- Al4 B1 P5 (R3m, #160): PET-OMAD-S (machine-learned potential) energy of formation -0.38 eV/atom
- C1 Ge8 Si3 (P3m1, #156): DFT (r2SCAN) energy of formation 0.25 eV/atom